Computed values

Sn2CdPbTe2Se2 (space group Pmmm)
functional: mBEEF
enthalpy of formation: -0.3 eV atom⁻¹

NaPN2 (space group Fd-3m)
functional: RPA@r2SCAN
enthalpy of formation: -0.4 eV atom⁻¹

A15 V3Pt (space group Pm-3n)
functional: DFT (LDA)
density of states N(E) averaged over approximately EF ± 0.2 eV: 1.395 states/eV per atom

Zn2CdCaTe4 (space group R3m)
functional: DFT-PBEsol
electron band mass: 0.09 m_0